First-principles data

We ran r2SCAN+rVV10 on a Hf atom (bonded to 3 N and C, and to 3 Co and Si of the surface) of intact adsorbed HfCp(NMe2)3 on bare CoSi2(111), ending in a Si-Co-Si trilayer (coverage 0.91 per nm²) (remark: partly dissociated, with a bond stretched by over 18%) and found that its minimum Hf–N bond length is 2.23 Å, its longest Hf–N bond length is 2.28 Å, its internuclear distance of the hafnium-carbon bond is 2.42 Å, its min. Hf-Co bond length (to surface) is 3.20 Å, its length of the longest bond from hafnium to surface cobalt is 3.22 Å and its distance from adsorbate Hf to the bonded surface Si atom is 3.26 Å.